Computed values

compound, method, Ta–I interatomic distance for the bond that reacts in the first reactant [Å], Mayer bond order of the first reactant's reacting tantalum–iodine bond, Hirshfeld charge of Ta in the first reactant [e]
gas-phase reaction between TaI5 and SiH3 yielding TaI4 and SiH3I by abstraction, ωB97X-D3(BJ), 2.61, 1.26, 0.34